DFT results

Q: What does HSE06 on r2SCAN+rVV10 geometries give for a substrate-free Hf0.5Zr0.5O2 film with a thickness of 6 cation layers, cut parallel to the (010) plane of the polar Pca21 crystal (polar axis c, Hf and Zr in alternate planes, in-plane lattice relaxed, with areas as cut, bare) (remark: not checked against measurements)?
A: The γ_surf (mean of both faces) is 1.81 J/m2, the total energy relative to the bulk m-phase (P21/c) is 566.1 meV per cation, the energy of the parent bulk crystal relative to the bulk monoclinic (P21/c) phase is 66.5 meV per cation and the absolute value of the vacuum-level discontinuity across the film is 0.00 eV.

Q: What does PBEsol on r2SCAN+rVV10 geometries give for an isolated slab with 10 metal-atom layers built from bulk P42/nmc ZrO2 in the (112) orientation (clean slab, indexed to a 3.6 × 3.6 × 5.2 Å bulk cell) (remark: not checked against measurements)?
A: The γ_surf (mean of both faces) is 1.56 J/m2, the total energy relative to the bulk m-phase (P21/c) is 439.6 meV per cation, the energy of the parent bulk crystal relative to the bulk monoclinic (P21/c) phase is 78.7 meV per cation and the absolute value of the vacuum-level discontinuity across the film is 0.00 eV.

Q: What does PBEsol on r2SCAN+rVV10 geometries give for a free-standing HfO2 slab (parent phase: monoclinic P21/c, orientation: (-101), cation layers: 12) (nothing adsorbed on either face) (remark: not checked against measurements)?
A: The γ_surf (mean of both faces) is 1.49 J/m2, the total energy relative to the bulk m-phase (P21/c) is 269.5 meV per cation and the absolute value of the vacuum-level discontinuity across the film is 0.00 eV.